Calculated properties

Task: estimate the PBE+U result for HgEuSe2 in Pmc21.
Answer: total magnetic moment per atom 0.00 Bohr magnetons per atom

Task: estimate the DFT-PBEsol result for cubic GaMo4Se8 (remark: doubtful: the smearing may have much effect on the result).
Answer: total magnetic moment per atom 0.06 Bohr magnetons per atom

Q: What does LDA (VWN) give for Cu3Ni2Co in Pmmm (uniaxially strained by -2% along [010])?
A: The total magnetic moment per atom is 0.44 Bohr magnetons per atom.

Q: What does DFT-r2SCAN give for L21 Mn2VSi (remark: doubtful)?
A: The total magnetic moment per atom is 0.25 Bohr magnetons per atom.